First-principles data

| Compound | Space group | System | Functional | Remark | Result |
|---|---|---|---|---|---|
| gas-phase dissociative electron attachment e⁻ + Pd(MeCp)(allyl) → Pd(allyl)⁻ (rearranged) + MeCp | - | - | r²SCAN-D4//ωB97X-D3(BJ) | not checked against measurements | minimum energy thermochemically required for the reaction at 0 K 2.18 eV |
| α-Al2O3 | R-3c | Cl on O's site next to Zn on Al's site, charge 0 | r2SCAN | such values missed their lab check | initial-state chemical shift of the O 1s binding energy with respect to the defect-free host, averaged over 2 atoms located 2.1 Å from the center of the defect -0.14 eV; O 1s XPS binding energy shift from the pristine host (initial-state approximation, one atom 2.2 Å away from the defect center) -0.55 eV; O 1s XPS binding energy shift from the pristine host (initial-state approximation, one atom 2.3 Å away from the defect center) -0.62 eV; O 1s XPS binding energy shift from the pristine host (initial-state approximation, one atom 2.8 Å away from the defect center) 0.08 eV; O 1s XPS binding energy shift from the pristine host (initial-state approximation, one atom 2.9 Å away from the defect center) -0.12 eV; initial-state chemical shift of the O 1s binding energy with respect to the defect-free host, averaged over 2 atoms located 3.4 Å from the center of the defect 0.01 eV |
| bare (111)-oriented Ir | - | band of the antisymmetric deformation of CH3 bonded to N (the higher in wavenumber of 2 such; 2 modes per cell) at the reacting site before the step SiMe3* → SiMe2* + Me* (earlier: SiMe3(NMe2) dissociates at its bond to NMe2), 1.0 nm² cell | r²SCAN+rVV10 | such values missed their lab check in r2SCAN+rVV10 | intensity-weighted average harmonic wavenumber 1468 cm-1; ν̃_harm with H replaced by ²H 1060 cm-1 |
| c-Si | - | Al–Se complex (Al_{Si}–Se_{Si}), in its lowest form at each charge | HSE06 | - | change in defect formation energy at -1.5% volumetric strain under hydrostatic deformation, charge state 0 78 meV; change in defect formation energy at +1.5% volumetric strain under hydrostatic deformation, charge state 0 -79 meV; ΔE_f at -2% biaxial strain in the (001) plane, lowest-energy defect orientation, q = 0 89 meV; ΔE_f at +2% biaxial strain in the (001) plane, lowest-energy defect orientation, q = 0 -179 meV; strain-induced shift in formation energy for the lowest-energy defect orientation, uniaxial stress along [110], -1% strain, q = 0 9 meV; strain-induced shift in formation energy for the lowest-energy defect orientation, uniaxial stress along [110], +1% strain, q = 0 -61 meV |
| bixbyite In2O3 | - | Ti–O complex (Ti_{In}–O_{i}), charge +2, spin 1/2, on the In site with 6 O at a mean 2.19 Å, about C1 symmetry, nucleus: In with 6 O at 2.09 to 2.27 Å, 2.27 Å from the atom with the most spin | HSE06 | - | NQCC of ¹¹⁵In 253 MHz; η_EFG 0.17; site spin magnetisation (Voronoi-cell integration) -0.002 electrons; spin-up minus spin-down s occupation in the atom's PAW sphere -0.001 electrons; p-orbital spin population in the atom's PAW sphere -0.002 electrons; atomic d spin population ρ_d (PAW sphere) -0.001 electrons |
| o-HfO2 | Pca21, No. 29 | Ti–H complex (Ti_{Hf}–H_{i}), charge -3, spin 1, about C1 symmetry, nucleus: Hf with 7 O at 2.04 to 2.28 Å, 3.51 Å from the atom with the most spin | DD-PBE0 on HSE06 geometries | the electron may be partly the host's own | site spin magnetisation (Voronoi-cell integration) 0.002 electrons |
| gas-phase dissociative ionization e⁻ + Ge(hmds)(OH) → Ge(OH)⁺ + hmds + 2 e⁻ | - | hmds: bis(trimethylsilyl)amido | r²SCAN-D4//ωB97X-D3(BJ) | not checked against measurements | minimum energy thermochemically required for the reaction at 0 K 10.70 eV |
| bare (111)-oriented Al | - | band of the C-C stretch of CH bonded to two C (mixed with the bend of CH bonded to Al and two C; bend of CH bonded to two C and Ru; the 4th highest in wavenumber of 4 such; one mode per cell) at the reacting site after the step RuCp2 → Ru(C5H5)* + C5H5*, 1.1 nm² cell | PBEsol | the product may have lower forms | ⟨d⟩ of the stretching bonds 1.421 Å |
| formation of Mo(NH3)(PF3)2* and P* from Mo(NH3)P(PF3)2* on the Mo/N-terminated β-Mo2N(001) slab | - | - | r²SCAN+rVV10//rev-vdW-DF2 | this method puts whole depositions too far uphill | reaction energy with each species adsorbed separately 0.10 eV |
| bixbyite Y2O3 | - | Zn at the Y position, charge 0, spin 1/2, on the Y site with 6 O at a mean 2.28 Å, about C1 symmetry, nucleus: O with 3 Y at 2.26 to 2.37 Å, with the most spin | DD-PBE0 on HSE06 geometries | a lower, rearranged state exists | ¹⁷O Fermi contact term -43.0 MHz; A_dip(¹⁷O) (A∥ = A_iso + 2A_dip) -124 MHz; e²qQ/h for ¹⁷O -15.2 MHz; site spin magnetisation (Voronoi-cell integration) 0.848 electrons |
| F on O's site in amorphous In-Zn oxide (In:Zn = 5:1) | - | mean over sites | HSE06 (relaxed in HSE06) | a learned potential made the glass; not checked against measurements; a lower hop is often missed; one hop doesn't show how mobile it is; the sites that gave a value needn't be typical | minimum single-hop activation energy for F migration, q = +1 1.54 eV |
| cubic GaAs | - | As–B complex (As_{Ga}–B_{Ga}), charge 0, atom: B with 4 As at 2.10 to 2.18 Å, part of the defect | r2SCAN | - | ground-state Bader charge of B 0.25 e |